[HSE06 (partly with r2SCAN force constants) + T-matrix and Boltzmann transport] 4H-SiC [P63mc], Ca on Si's site, 4H polytype, quasi-cubic (k) Si site, charge -2, no free-carrier scattering, 1e20 defects/cm³, averaged over directions (remark: the same calculation in r2SCAN missed its lab check on dopants that give free carriers; from a small supercell, whose images affect the defect strongly): κ_L (300 K, defect mass perturbation only) = 406 W/mK